First-principles data

Sr-Sn co-doped wurtzite GaN with 8.33% Sr and 8.33% Sn on the cation sites, zero external stress, random alloy modelled by one Ga<sub>40</sub>Sr<sub>4</sub>Sn<sub>4</sub>N<sub>48</sub> SQS, no domain walls
functional: DFT-LDA
remark: the same calculation in r2SCAN+rVV10 missed its lab check
d33 piezoelectric coefficient: 3.9 pm/V
d31 piezoelectric coefficient: -2.0 pm/V
d15 piezoelectric coefficient: -4.9 pm/V
effective d33,f of a film clamped by its substrate, along c: 2.60 pm/V

reaction Al(CH3)3* → Al(CH3)2* + CH3* on Al-terminated RuAl(100) precovered with 2.5 Me-amd per nm², 1.61 nm² cell, Me-amd: N,N'-dimethylacetamidinate
functional: harmonic transition-state theory on r2SCAN+rVV10//rev-vdW-DF2
remark: the same calculation in rev-vdW-DF2 missed its lab check on clean surfaces' barriers; the layer rearranges into a higher form than its reference, and a lower one may exist; any barrier to entering the layer is left out
log10 of the reactive sticking coefficient at 300 °C, neglecting site blocking by the layer: -5.8

h-boron nitride [P6<sub>3</sub>/mmc, no. 194], nearest-neighbor Si<sub>B</sub>–V<sub>N</sub> pair, at the measured lattice, charge -1, spin 1/2, about C2 symmetry, nucleus: B with 2 N at 1.43 to 1.48 Å and 1 Si at 1.96 Å, 1.96 Å from the atom with the most spin, mean of 2 alike
functional: HSE06 hybrid DFT
remark: in a test radical the isotropic part was over 25% off the all-electron value
a<sub>iso</sub>(¹¹B): 26.8 MHz
dipolar hyperfine coupling T of ¹¹B (A∥ = a<sub>iso</sub> + 2T): 12.1 MHz

a regular In-O bond near the interface of Al2O3 on cation-terminated In0.5Ga0.5As(001), 0.5 Å into the amorphous Al2O3 from interface 1, the upper cation-terminated (001) face of In0.5Ga0.5As against Al2O3, total charge 0, reaction: among the atoms of In-O + HF, a step that breaks In-O and F-H and forms O-H
functional: HSE06 hybrid DFT
remark: one path at one site in one model; not checked against measurements
E<sub>IS</sub> relative to neutral site + HF(g): 0.73 eV
energy change from the isolated neutral site and gaseous HF to the final state: -0.38 eV